We ran r²SCAN+rVV10 on initially clean Ge(100)-p(2×2) with buckled dimers after adsorption of 3.1 I atoms per nm² (surface area of 1.28 nm² per cell) (remark: from a provisional projection) and found that its mean I-Ge ICOHP for added I bonded to 1 Ge is -5.07 eV and its mean iodine–germanium bond order (ICOBI) for added iodine bound to 1 Ge is 0.95.

We ran optB88-vdW//rev-vdW-DF2 on Ir(cod)Cp adsorbed on Ir(211) precovered with 7.7 CO per nm² (1.82 nm² cell, cod: 1,5-cyclooctadiene) (remark: the same calculation in rev-vdW-DF2 missed its lab check on clean surfaces) and found that its formation energy (against Ir(cod)Cp(g)) is -1.82 eV.

We ran RPBE//rev-vdW-DF2 on the CH3CH2OH* → CH3CHOH* + H* step on an Rh(111) slab with 2.5 Me-amd per nm² already adsorbed (1.57 nm² cell, Me-amd: N,N'-dimethylacetamidinate) and found that its Ea of the reverse step, with the products adsorbed apart as the reference is 0.64 eV.

When chromium substituting for germanium in rutile GeO2 (P42/mnm) (total magnetic moment 1 μB for q = +1 and 2 μB for q = 0) is calculated with r²SCAN (remark: one charge would lose its carrier to a band; from an extrapolated curve; such barriers missed their lab check, and real ones can be far lower), the Marcus barrier for electron capture in charge state +1 is 1.26 eV, the classical activation energy for hole capture at charge 0, from the CC diagram is 0.17 eV and the hole capture barrier from Marcus theory (initial charge state 0) is 0.17 eV.

When the band of the O-H stretch of hydrogen-bonded OH bonded to two Zr (one mode per cell) at the reacting site after the step O-H* + HfCl4 → O-HfCl3* + HCl on hydroxylated (-111) surface of monoclinic ZrO2 with 4.5 bridging OH groups per nm² (in-plane cell area of 1.3 nm²) is calculated with r²SCAN+rVV10 (remark: not checked against measurements; the product may have lower forms), the surface-normal component of the infrared intensity per cell is 46 km/mol.

We ran r²SCAN molecular dynamics on one impact of a neutral 50 eV Ar atom on free sheet of graphene (incident along the normal, aimed at a point 0.1 Å from the middle of the widest gap between the top atoms, on a line that passes 1.32 Å from C at the top and 1.36 Å from C at the top, slab at 0 K, depths below the host's highest atom, negative above it) (remark: one trajectory, not a mean) and found that its potential energy gain after 0.8 fs is -0.02 eV, its potential energy gain after 5 fs is 0.45 eV, its potential energy gain after 9.3 fs is 3.78 eV, its potential energy gain after 13.8 fs is 15.41 eV, its potential energy gain after 16 fs is 21.26 eV and its potential energy gain after 21.4 fs is 28.23 eV.

When silicon substituting for gallium complexed with a phosphorus vacancy in GaP (charge -1, spin 1/2, about C1 symmetry, nucleus: Si with 3 P at 2.32 to 2.36 Å, part of the defect, 3.49 Å from the atom with the most spin) is calculated with r²SCAN on HSE06 geometries (remark: a lower, rearranged state exists; the isotropic part lacks core polarization), the ²⁹Si isotropic hyperfine coupling constant is -121 MHz and the ²⁹Si anisotropic HFCC A_aniso (A∥ = A_iso + 2A_aniso) is -5.22 MHz.

We ran rev-vdW-DF2 on the reaction Ru(hfac)2(CO)2(g) + 5/2 CH3OH(g) + 6 O2(g) → Ru(s) + 6 CO2(g) + 17/2 CO(g) + 12 HF(g) (hfac: hexafluoroacetylacetonate) (remark: this method missed its lab check, putting depositions too far uphill) and found that its ΔEel for the reaction is -19.84 eV, its Gibbs free energy of reaction at 200 °C and 1 bar partial pressure of each gas is -33.00 eV, its Gibbs free energy of reaction at 300 °C and 1 bar partial pressure of each gas is -35.53 eV and its Gibbs free energy of reaction at 400 °C and 1 bar partial pressure of each gas is -38.06 eV.

When beryllium at an interstitial site in NiSi2 (Fm-3m) is calculated with r²SCAN, the net Bader charge of beryllium is 1.59 e, the μ(Be) is 0 μB, the V_rel is 10.1 Å3, the minimum Be-Si distance is 2.11 Å and the minimum Be-Ni distance is 2.35 Å.

We ran GGA-PBEsol on the band of the bend of OH bonded to two Hf (mixed with the bend of SiH bonded to Hf and two O; the 2nd highest in wavenumber of 4 such; one mode per cell) at the reacting site after the step O-H* + SiH3(NSi2H6) → O-SiH3* + disilazane on hydroxylated m-HfO2(-111) surface (OH coverage: 2.3 nm⁻² terminal, 2.3 nm⁻² bridging) (in-plane cell area of 1.3 nm²) (remark: not checked against measurements; the product may have lower forms) and found that its surface-normal component of the infrared intensity per cell is 2.0 km/mol.

We ran ωB97M-V/SMD//B3LYP-D4 on the second transition state in the aqueous oxidation of the Ge-Ge bond of Ge(OGeH3)2(GeH3)-GeH3 (a cluster model of germanium under its native oxide) by peracetic acid (3 further explicit waters, etchant at 1 mol/L, multistep oxidation; at this point: 2 Ge-O bonds form, Ge-Ge breaks and O-O breaks) (remark: probably too high, as this functional overestimates saddles with a long O-O bond) and found that its Wiberg index of the scissile Ge–Ge bond to the leaving group is 0.65, its q_IAO(central Ge) is 1.00 e, its IAO charge on the leaving Ge is 0.31 e and its WBI(Ge–O, forming) is 0.06.

We ran optB88-vdW on rev-vdW-DF2 geometries on an ordered monolayer of the thiol C11H22S (R-SH → RS* + ½ H2, R = undec-10-enyl) on bare Cu(100) surface (areal density 4.51 nm⁻², 2-molecule supercell) (remark: not checked against measurements; without the metal adatoms that real thiolates bind) and found that its energy of reaction per attached molecule starting from the unfunctionalised substrate and the gas (negative if downhill) is -2.55 eV.

We ran DD-PBE0 on HSE06 geometries on iridium substituting for zinc in ZnO (charge +2, spin 1/2, about Cs symmetry, nucleus: O with 1 Ir at 1.94 Å and 3 Zn at 2.01 to 2.10 Å, 1.94 Å from the atom with the most spin, mean of 2 alike) (remark: sensitive to the k-mesh) and found that its ¹⁷O A_iso is -26.9 MHz, its ¹⁷O anisotropic HFCC A_aniso (A∥ = A_iso + 2A_aniso) is -20.1 MHz, its ¹⁷O NQCC is -6.50 MHz and its net spin within the atom's Voronoi cell is 0.108 electrons.

When the saddle-point configuration for an inward B hop at the (Si,Ti)-terminated TiSi(210) surface (axes b < c < a, 1.0 B atoms/nm², between its most stable site up to 2.15 Å deep and that 2.15 to 4.3 Å deep) is calculated with rev-vdW-DF2, the maximum relaxation distance of any host atom is 0.57 Å and the host-lattice strain energy is 1.26 eV.

When a Zn atom (with a share of the trapped electrons; neighbours O at 1.90, 2.03 and 2.15 Å; nearest metal Ga at 2.41 Å; 1.73 Å from the defect) at an O vacancy (charge 0; the missing O was bonded to 2 In, 1 Ga and 1 Zn; nearest metals Zn at 1.7 Å, Ga at 2.0 Å, In at 2.4 Å, In at 2.6 Å and Ga at 3.2 Å) in amorphous phase of In-Ga-Zn-O with 4:1:1 cation stoichiometry is calculated with r²SCAN ΔSCF (remark: not checked against measurements; a learned potential made the glass), the Zn 2p chemical shift in binding energy, referenced to the average of all Zn sites in the defect-free film is 0.29 eV.

We ran binary-encounter-Bethe (BEB) theory on G0W0 levels//ωB97X-D3(BJ) on gaseous EtNH2 (name: ethylamine) (remark: not checked against measurements) and found that its electron-impact TICS at 10 eV is 0.0394 Å², its electron-impact TICS at 12 eV is 0.276 Å², its electron-impact TICS at 15 eV is 0.954 Å², its electron-impact TICS at 20 eV is 2.86 Å², its electron-impact TICS at 30 eV is 5.76 Å² and its electron-impact TICS at 50 eV is 8.22 Å².

We ran r²SCAN+rVV10 on the etch step (*O)SiF3 + ClF3(g) → *OClF2 + SiF4(g) (ClF3 breaking the last Si-O back bond; once the site has reacted with 1 HF) on hydroxylated (0001) surface of α-quartz SiO2 with 9.7 geminal Si-OH groups per nm² (simulation cell of 1.44 nm²) and found that its length of the newly formed O–Cl bond in the product is 1.78 Å.

When N-terminated ε-TaN(10-11) with one Ta atom 3.3 Å below the surface replaced by Mg is calculated with r²SCAN+rVV10 on rescaled rev-vdW-DF2 geometries (remark: the same calculation in rev-vdW-DF2 missed its lab check on pure metals), the substitutional formation energy E_form (Mg supplied by solid magnesium, Ta removed to solid tantalum) is 2.05 eV.

When the aqueous oxidation of the Si-Si bond of SiF3-SiH2CH3 (a cluster model of carbon-doped silicon) by H2O2 (3 additional explicit water molecules, 1 M etchant, stepwise oxidation) is calculated with DLPNO-CCSD(T)/CBS//B3LYP-D4 plus ωB97M-V/SMD solvation (remark: this method missed its lab check), the Gibbs energy of activation at 25 °C taken as the largest increase from the reactants or any preceding minimum is 74.8 kJ mol⁻¹ and the base-10 logarithm of the per-bond Eyring rate in s⁻¹ at 25 °C and an etchant concentration of 1 mol L⁻¹ is -0.3.

We ran RPBE + transition-state theory with a kT/h prefactor on a regular Ge-O bond near the GeO2/Ge(001) interface (1.4 Å into the amorphous GeO2 from interface 1, total charge 0, reaction: Ge-O + H2 → Ge-H + H-O) (remark: one path at one site in one model; may include a change elsewhere in the stack; not checked against measurements) and found that its common logarithm of the forward rate coefficient in s⁻¹, with zero-point correction, at 125 °C is -7.2, its common logarithm of the forward rate coefficient in s⁻¹, with zero-point correction, at 400 °C is 1.2, its zero-point-corrected log10 of the reverse reaction rate in s⁻¹ at 125 °C is -8.6 and its zero-point-corrected log10 of the reverse reaction rate in s⁻¹ at 400 °C is 0.4.

We ran LAK on r²SCAN geometries on an O atom (bonded to 1 Ga and 3 Zn; 2.51 Å from the defect) at interstitial H (charge +1; as a hydroxyl; nearest metals Zn at 2.5 Å, Zn at 2.5 Å, Zn at 2.5 Å, Zn at 2.8 Å and Zn at 2.8 Å) in amorphous Ga-Zn oxide (Ga:Zn = 1:2) (remark: such values missed their lab check; a learned potential made the glass) and found that its ¹⁷O quadrupole coupling constant (C_Q) is -2.62 MHz.

We ran HISS on the Si_2Ge≡Ge• dangling bond with added Cl, near the SiO2/relaxed Si0.25Ge0.75(001) interface (0.9 Å from interface 1 on the Si0.25Ge0.75 side) (remark: one site in one model; the site was built around H, so may be tight; a lower structure may be missing; not checked against measurements) and found that its binding energy Eb referenced to an isolated Cl atom, positive for a bound state, with the defect charge unchanged at 0 is 3.47 eV, its binding energy (BE) relative to gas-phase atomic Cl (EF − E_VBM = 0 in Si0.25Ge0.75, positive means bound) is 3.47 eV, its energy cost of removing the bound Cl as a free atom with EF at mid-gap of Si0.25Ge0.75 is 3.41 eV and its binding energy relative to an isolated Cl atom with the Fermi level at the conduction band minimum of Si0.25Ge0.75 (positive = bound) is 2.85 eV.

We ran r²SCAN on an O atom (bonded to 3 In; 3.84 Å from the defect) at interstitial H (charge -1; as H on metal; nearest metals In at 1.8 Å, In at 1.9 Å, In at 2.7 Å, In at 3.0 Å and Zn at 3.2 Å) in amorphous phase of In-Ga-Zn-O with 3:2:1 cation stoichiometry (remark: not checked against measurements; a learned potential made the glass; usually not the lowest form at this charge; without the cell's charged background, about 0.2 eV higher per unit of positive charge; with the core hole its sign may differ) and found that its O 1s XPS binding energy shift (initial-state approximation) referenced to the mean of all O sites in the defect-free film is -0.01 eV and its change in the atom's initial-state O 1s binding energy on introducing the defect is 0.08 eV.

When molybdenum substituting for aluminum in alpha-Al2O3 (total magnetic moment 2 μB for q = +1 and 3 μB for q = 0) is calculated with DD-r²SCAN (remark: such values missed their lab check), the relaxation energy in charge state +1, from the equilibrium geometry of charge state 0 is 1.15 eV, the Huang–Rhys factor in charge state +1, starting from the geometry of charge state 0 is 12, the effective phonon energy at charge +1, +1/0 configuration coordinate is 88 meV, the relaxation energy in charge state 0, from the equilibrium geometry of charge state +1 is 1.18 eV, the Huang–Rhys factor in charge state 0, starting from the geometry of charge state +1 is 13 and the effective phonon energy at charge 0, +1/0 configuration coordinate is 87 meV.